Calculated properties

Crystal & System & Theory & Remark & Average interatomic distance in the bonds that stretch [angstrom] \\
\hline
amorphous SiO2 with 4.1 OH per nm² & band of the antisymmetric Si-C stretch of CH3 bonded to Si (mixed with the skeletal bend at Si bonded to two C, Cl and O; one mode per cell) at the reacting site after the step O-H* + SiMe3Cl → O-SiMe2Cl* + CH4, 1.5 nm² cell & DFT-PBEsol & one small patch, and a learned potential made the glass; the product may have lower forms & 1.848 \\